Li2PbGeSe3S (space group Cm) was studied in M06-SX (remark: doubtful: it includes the strain energy of another functional's geometry), where its mixing energy relative to Li2PbGeSe4 and Li2PbGeS4 in the I-42m structure equals 3.528 meV per atom.